Calculated properties

Q: What does rev-vdW-DF2 give for a pseudomorphic Ni film on fcc Co(110) (remark: the same calculation in r2SCAN+rVV10 missed its lab check on wetting)?
A: The energy per atom to add ML 1, referenced to strain-free bulk metal (negative if wetting) is -0.13 eV, the layer-resolved formation energy per atom, ML 2, relative to unstrained bulk metal is 0.01 eV, the layer-resolved formation energy per atom, ML 3, relative to unstrained bulk metal is 0.00 eV, the γ(1 ML/substrate) − γ(bare substrate), with μ<sub>metal</sub> = E<sub>bulk</sub> is -0.24 J m⁻² and the energy per film atom to move the first monolayer from on top of the substrate to just below its top layer is 0.12 eV.